Calculated properties

Task: estimate the rev-vdW-DF2 result for the reaction Pt(CH3)3(Cp)* → Pt(CH3)2(Cp)* + CH3* on Si-terminated PtSi(011) (axes b < a < c) precovered with 15.8 Si per nm² (slab cell with a surface area of 1.58 nm²) (remark: this method missed its lab check on clean surfaces' barriers; the surface itself rearranges; the search may have missed a lower arrangement of the layer; it binds differently on the clean surface).
Answer: energy of the transition state less that on the clean surface, both relative to the gas 0.63 eV

Task: estimate the r2SCAN with semicore states result for an O atom (bonded to 2 In and 1 Ga at 1.83 to 2.21 Å) in amorphous In-Ga-Zn oxide (In:Ga:Zn = 2:3:1) (defect-free, quenched sample 3) (remark: such values missed their lab check; a learned potential made the glass).
Answer: quadrupole coupling C_Q of ¹⁷O -4.03 MHz

Task: estimate the rev-vdW-DF2 result for atomic N on the Al/Ru-terminated RuAl(110) surface (1.3 N atoms/nm², most stable site) (remark: this method missed its lab check on pure metals).
Answer: adsorption energy (N taken from gaseous NH3 minus 3/2 H2, negative if exothermic) -0.10 eV

Q: What does r2SCAN ΔSCF on HSE06 geometries give for a Ga atom (bonded to 5 O at 1.79 to 2.16 Å; 2.7 Å from the defect's centre; 4.7 Å into the amorphous InGaZnO4 from the interface) at an O vacancy with added N (charge +5; 2.8 Å into the amorphous InGaZnO4 from the interface) in a stack of amorphous SiO2 on amorphous InGaZnO4 (model 2) (remark: atoms' shifts narrowly missed their lab check; one small model of the interface; includes a wider rearrangement of the stack; an unsure alignment; atoms move off their sites; the defect has rebonded away from its first site)?
A: The core-level Ga 2p binding-energy shift (relative to the same atom without the defect) is 1.03 eV.

Task: estimate the HSE06 result for the P21/c monoclinic phase of Hf0.5Zr0.5O2 with Tm dopants at 6.25% of cation sites and charge-neutralizing O vacancies at 1.56% of sites (fully relaxed, single Hf15Zr15Tm2O63 SQS) (remark: not checked against measurements; 4f levels left out).
Answer: calculated band gap (counting any defect levels) 5.29 eV

Q: What does optB88-vdW//rev-vdW-DF2 give for Co(acac)3 adsorbed on Co/Si-terminated CoSi(100) precovered with 1.3 acac per nm² (1.56 nm² cell, acac: acetylacetonate) (remark: the same calculation in rev-vdW-DF2 missed its lab check on clean surfaces; it binds differently on the clean surface)?
A: The change in adsorption energy from the clean surface (positive if weaker) is 1.11 eV.

Q: What does HSE06 on r2SCAN geometries give for an O atom (bonded to 2 In and 1 Zn; to 2 In and 2 Zn without the defect; 3.51 Å from the defect) at an O vacancy holding one H (charge +1; as H on metal; the missing O was bonded to 1 In and 3 Zn; nearest metals In at 1.8 Å, Zn at 2.1 Å, Zn at 2.3 Å, Zn at 3.1 Å and Zn at 3.3 Å) in amorphous In-Zn oxide (In:Zn = 1:1) (remark: such values missed their lab check; a learned potential made the glass; includes a lasting rearrangement of the glass)?
A: The quadrupole coupling C_Q of ¹⁷O is 5.53 MHz.

Task: estimate the r2SCAN with HSE06 band edges result for the point defect P_O in ZrSiO4 [I4_1/amd, no. 141] (chemical potentials referenced to the elemental phases) (remark: not checked against measurements).
Answer: formation energy with Fermi level in mid gap 8.68 eV and most stable charge with Fermi level in mid gap 1 e

Task: estimate the LAK on r2SCAN geometries result for an O atom (bonded to 2 In and 1 Ga; to 3 In and 1 Ga without the defect; 3.09 Å from the defect) at interstitial H (charge -1; as a hydroxyl; nearest metals Ga at 2.7 Å, Zn at 2.7 Å, In at 2.8 Å, In at 3.0 Å and In at 3.2 Å) in a-InGaZnO (In:Ga:Zn = 10:1:1) (remark: such values missed their lab check; a learned potential made the glass; it may ionize in a larger cell; metals trap two of the electrons, and in HSE06 such forms are almost never as stable as charge +1; includes a lasting rearrangement of the glass).
Answer: quadrupole coupling C_Q of ¹⁷O 5.05 MHz

Q: What does RPBE on rescaled r2SCAN geometries give for interstitial P in TiSi [Pnma] (most stable site, P taken from PH3 with release of H2) (remark: not checked against measurements)?
A: The solution energy (without zero-point energy) is 2.94 eV and the solution energy (with zero-point energy from r2SCAN) is 2.77 eV.

Q: What does rev-vdW-DF2 give for the band of the bend of OH bonded to two Hf (the highest in wavenumber of 3 such; 4 modes per cell) on hydroxylated monoclinic HfO2(001) (bridging OH density 7.6 nm⁻²) (1.1 nm² per periodic cell) (remark: not checked against measurements)?
A: The infrared intensity (per cell, field normal to the surface) is 3.1 km/mol.

Q: What does HSE06 give for vanadium (V, which isn't a vacancy) on Si's site next to interstitial C in 4H-SiC [P63mc] (4H polytype, charge +2, spin 1/2, on the quasi-cubic site of Si, about Cs symmetry, nucleus: C with 1 C at 1.44 Å and 3 Si at 1.90 to 1.99 Å, 2.92 Å from the atom with the most spin)?
A: The isotropic ¹³C hyperfine coupling a is -2.86 MHz, the axial ¹³C hyperfine coupling b (A∥ = a + 2b) is 4.10 MHz, the net spin on the atom (in its Voronoi cell) is 0.035 electrons and the net p spin on the atom (in its PAW sphere) is 0.016 electrons.

Task: estimate the optB88-vdW//rev-vdW-DF2 result for the reaction Ru(CH2CHCHCH2)(PhEt)* → Ru(cyclo[C(CH2CH2)CHCHCHCHCH])(CH2CHCHCH2)* + H* on Ru(10-15) precovered with 1.2 PhEt per nm² (1.69 nm² cell, PhEt: ethylbenzene) (remark: the same calculation in rev-vdW-DF2 missed its lab check on clean surfaces' barriers; an adsorbate's ring lies on the surface, and has nearly left its metal; the barrier may be too high, as the path starts above the reactants' lowest state).
Answer: activation barrier from the adsorbed reactant 1.08 eV

Task: estimate the LAK on r2SCAN geometries result for an O atom (bonded to 3 In and 1 Zn at 2.04 to 2.29 Å) in amorphous In-Zn oxide (In:Zn = 1:2) (defect-free, quenched sample 3) (remark: such values missed their lab check; a learned potential made the glass).
Answer: quadrupole coupling C_Q of ¹⁷O 2.49 MHz

Q: What does rev-vdW-DF2//r2SCAN+rVV10 give for the reaction C2H5* → C2H5(g) (desorption of a radical) at a surface Al atom on otherwise unpassivated AlAs(110) surface (adjacent to a bare arsenic site, in-plane cell area 1.36 nm²) (remark: not checked against measurements)?
A: The desorption energy is 1.36 eV.

Q: What does r2SCAN give for a freestanding (111) thin film (t = 1.85 nm) of AlSc [Pm-3m, no. 221] (19-atomic-layer slab, Al termination on both surfaces, 300 K, current ∥ [10-1]) (remark: not checked against measurements)?
A: The ballistic conductance per width (Fermi level shifted by -0.2 eV) is 6.49 G₀/nm, the ballistic conductance per width (Fermi level shifted by -0.1 eV) is 6.26 G₀/nm, the ballistic conductance per width (Fermi level shifted by +0.1 eV) is 4.52 G₀/nm and the ballistic conductance per width (Fermi level shifted by +0.2 eV) is 5.52 G₀/nm.